DFT results

monoclinic VFeMo6B8 [Cm] by hybrid DFT (HSE06) (remark: doubtful: it includes the strain energy of another functional's geometry) → ΔE_mix vs. Pm VMo3B4 and Pm FeMo3B4 -3.676 meV atom⁻¹